We ran r2SCAN+rVV10 on orthorhombic potassium thallium bromide (K2TlBr3) in Immm and found that its distance to the next valence band is 1.08 eV.
When monoclinic Zn2K2Si8O19 in C2 is calculated with DFT-r2SCAN, the distance to the next valence band is 0.01 eV.
When orthorhombic ScTaPd2Sn2 intermetallic in Pmn2_1 is calculated with DFT-r2SCAN, the distance to the next valence band is 0.00 eV.
When orthorhombic potassium metaplumbate in Pnma is calculated with DFT-r2SCAN, the distance to the next valence band is 0.00 eV.
When orthorhombic rubidium thallium chloride (Rb2TlCl3) in Immm is calculated with r2SCAN+rVV10, the distance to the next valence band is 1.12 eV.
We ran DFT-r2SCAN on monoclinic RbH2BrF8 in C2/m and found that its distance to the next valence band is 1.53 eV.
When triclinic C7H12ClO6P in P-1 is calculated with r2SCAN+rVV10, the distance to the next valence band is 0.05 eV.
We ran r2SCAN+rVV10 on C12H12Br2N8 in C2/c and found that its distance to the next valence band is 0.42 eV.